Simulation summary

## hydroxylated (101) face of α-cristobalite SiO2 with 4.9 OH nm⁻² present as single silanols, loss peak (mostly the O-H stretch of weakly hydrogen-bonded OH bonded to Si; the lower in wavenumber of 2 such) in the infrared difference spectrum (after less before, reacting groups only, field normal to the surface, 20 cm-1 line width) of the step O-H* + RuCp2 → O-Ru(C5H5)* + CpH, 1.6 nm² per periodic cell
r2SCAN+rVV10 results
remark: such values missed their lab check in r2SCAN+rVV10; the product may have lower forms
vibrational frequency in the harmonic approximation: 3697 1/cm